Task: estimate the transition-state theory on rev-vdW-DF2//r2SCAN+rVV10 result for the reaction OH* + imidazole → N2C3H3* + H2O on methylated amorphous SiO2 (a model of SiOCH), with 2.8 Si-CH3 and 1.4 OH per nm² (1.45 nm² cell, gas at 10 Pa) (remark: this method missed its lab check on sticking probabilities; one patch of a glass that a learned potential made; the slab may have a lower form).
Answer: Arrhenius activation energy of the reaction from the adsorbed state (250 °C) 2.26 eV, log10 of the rate constant of the reaction from the adsorbed state in s⁻¹ (250 °C) -8.9, log10 of the reverse rate constant in s⁻¹ (250 °C) -1.1 and log10 of the reaction probability per collision (250 °C) -17.3